Simulation summary

Crystal & Symmetry & Case & Functional & Least direct gap by G0W0 from r2SCAN [eV] & Excess of the least direct gap over the band gap by G0W0 from r2SCAN [eV] \\
\hline
scheelite-type strontium molybdate & - & start: r²SCAN & G₀W₀@r²SCAN & 6.23 & 0.00 \\
tetragonal zircon BiVO4 & I41/amd & start: r²SCAN & G₀W₀@r²SCAN & 4.07 & 0.00 \\
SnMgP$_2$ & No. 122 & start: r²SCAN & G₀W₀@r²SCAN & 2.29 & 0.00 \\
Ca$_7$SiN$_6$ & No. 60 & start: r²SCAN & G₀W₀@r²SCAN & 3.15 & 0.00 \\
Mg2AsN3 & Cmc21 & start: r²SCAN & G₀W₀@r²SCAN & 4.84 & 0.11 \\
NbTl$_3$Se$_4$ & No. 217 & start: r²SCAN & G₀W₀@r²SCAN & 2.98 & 0.00 \\
GaMgAgTe$_3$ & No. 8 & start: r²SCAN & G₀W₀@r²SCAN & 1.31 & 0.03 \\
calcium bismuth tantalate & No. 139 & start: r²SCAN & G₀W₀@r²SCAN & 4.30 & 0.58 \\
ScInTe3 & Cmc21 & start: r²SCAN & G₀W₀@r²SCAN & 1.57 & 0.09 \\
PdSr$_2$O$_3$ & No. 71 & start: r²SCAN & G₀W₀@r²SCAN & 2.56 & 0.39 \\
Ga$_3$Ca$_3$N$_5$ & No. 2 & start: r²SCAN & G₀W₀@r²SCAN & 3.12 & 0.00 \\
SrSn3S4 & Pm & start: r²SCAN & G₀W₀@r²SCAN & 1.43 & 0.00 \\